| Compound | System | Functional | Distance from the Pb atom to its nearest neighbour, N (charge -4) [Å] | Displacement of the Pb atom from the lattice site (charge -4) [Å] |
|---|---|---|---|---|
| sinoite (disilicon dinitride oxide) | Si-site Pb (PbSi) | r²SCAN | 2.32 | 1.64 |